{"formula": "YAgF4", "sg": "Pnma", "xc": "DFT-r2SCAN", "electron effective mass [mₑ]": 0.70}
{"formula": "Sr2Pd3Au4", "sg": "Fmmm", "xc": "DFT-r2SCAN", "principal component of the electric field gradient at the strontium site [×10²¹ V/m²]": 4.70, "EFG asymmetry parameter η at the Sr site": 0.11, "size of the Sr NMR quadrupolar coupling CQ [MHz]": 34.6, "highest Sr NQR frequency [MHz]": 5.77}
{"formula": "Cr2Rh9Ir", "sg": "P4/mmm", "xc": "DFT-r2SCAN", "ΔHf [eV per atom]": -0.10}
{"formula": "Na3MnPu3S8", "sg": "R-3m", "xc": "DFT-r2SCAN", "DOS at EF with SOC [per eV per atom]": 0.79}